First-principles data

V4Nb2MoWSe16 (Amm2)
functional: HSE06 hybrid DFT
remark: doubtful: it includes the strain energy of another functional's geometry
formation enthalpy: -0.8 eV atom⁻¹

MnPd11 (Immm), without spin polarization
functional: mBEEF
density of states within about 0.4 eV of the Fermi energy: 1.519 states/eV per atom